Q: What does DFT (PBEsol) give for Ag2Zn2AlGaS6 (P1)?
A: The formation enthalpy is -0.69 eV atom⁻¹.

Task: estimate the optPBE-vdW result for Rb2NaZrOF5 (I4mm) (remark: doubtful).
Answer: CBM effective mass 6.82 mₑ

Q: What does DFT (PBEsol) give for MgB2GeN4 (I-42m)?
A: The bulk elastic modulus is 245 GPa.

Task: estimate the hybrid DFT (HSE06) result for Pd2AuIn (P4/mmm).
Answer: bulk elastic modulus 147 GPa

Q: What does DFT (PBEsol) give for TaRu3Ga2 (P4/mmm)?
A: The elastic constant C44 is 100.1 GPa, the VRH Poisson's ratio is 0.300, the longitudinal sound velocity vl (polycrystalline) is 5.665 km s⁻¹, the shear sound speed (polycrystalline) is 3.030 km s⁻¹ and the θD from the mean sound velocity is 416.9 K.

Q: What does DFT (PBEsol) give for MgV2S4O2 (Cm)?
A: The atomic volume is 18.6 Å³/atom.

Q: What does TM give for Tl2HfBr2I4 (C2/m)?
A: The calculated minimum direct band gap is 2.085 eV.

Task: estimate the DFT (LDA) result for Cu2AlGaSTe3 (P1) (remark: doubtful: it includes the strain energy of another functional's geometry).
Answer: formation enthalpy -0.36 eV atom⁻¹

Task: estimate the DFT (r2SCAN) result for InSnF5 (Immm).
Answer: atomic volume 20.5 Å³/atom

Task: estimate the evGW@r²SCAN result for CsRb2InI6 (R3) (at the lattice parameters of CsRb2YI6).
Answer: calculated E_gap 4.64 eV

Task: estimate the DFT (PBEsol) result for Ba2InPO6 (Fm-3m) (remark: doubtful).
Answer: hole eff. mass (directional harmonic avg.) 1.235 mₑ

Q: What does DFT (PBEsol) give for AlSnSe2 (I4/mcm)?
A: The atomic volume is 25.5 Å³/atom.

Task: estimate the hybrid DFT (HSE06) result for ScCo2Sn (Fm-3m) (-1.5% biaxial strain in the (001) plane) (remark: doubtful; without LO-TO splitting).
Answer: highest phonon wavenumber at q = 0 (without LO–TO splitting) 268 cm^-1

Q: What does DFT (PBEsol) give for Al2PSb (R3m) (-1.2% biaxial strain in the (0001) plane)?
A: The atomic volume is 24.1 Å³/atom.

Task: estimate the hybrid DFT (HSE06) result for CoCuAl (I4mm) (-3.6% uniaxial strain along [110], other dimensions held).
Answer: density of states within about 0.2 eV of the Fermi energy 0.277 states/eV per atom and average vF 7.045 10⁵ m/s

Task: estimate the DFT (r2SCAN) result for ordered Rb0.8K0.2H (R-3m) (-3% biaxial (0001) strain at constant perpendicular cell length).
Answer: avg. NN distance rNN 2.899 Å, minimum distance from K to its nearest neighbors 2.831 Å and distance from potassium to the furthest atom in its first coordination sphere 2.831 Å

Task: estimate the SevenNet-0 (machine-learned potential) result for BeZn2Ge3As6 (C2).
Answer: atomic volume 22.4 Å³/atom

Q: What does DFT (PBEsol) give for AlSn3Cu2 (Fmm2)?
A: The atomic volume is 18.8 Å³/atom.

Q: What does hybrid DFT (HSE06) give for In2Al2NSb3 (Pmm2) (remark: doubtful: it includes the strain energy of another functional's geometry)?
A: The formation enthalpy is -0.02 eV atom⁻¹.

Task: estimate the DFT (PBEsol) result for In2Ti2O7 (C2/m).
Answer: CBM effective mass 0.81 mₑ

Q: What does DFT (r2SCAN) give for TaMo3 (Cmcm)?
A: The density of states within about 0.2 eV of the Fermi energy is 0.461 states/eV per atom.

Task: estimate the DFT (r2SCAN) result for Li2PbBr4 (C2/m).
Answer: ρ_calc 4.205 g cm⁻³, avg. NN distance rNN 2.591 Å, cell parameter a 13.92 Å, lattice parameter b 4.442 Å, lattice constant c 7.112 Å and interaxial angle β in the conventional cell 103.9 °

Task: estimate the DFT (PBEsol) result for L11 PtCu (R-3m) (+1.5% isotropic strain within the (11-20) plane).
Answer: calculated E_gap 0.00 eV

Q: What does HSE06+D3(BJ) give for Hg2Te2Se3S (Cm) (-1.5% isotropic strain within the (001) plane) (remark: without LO-TO splitting)?
A: The highest phonon wavenumber at q = 0 (without LO–TO splitting) is 316 cm^-1.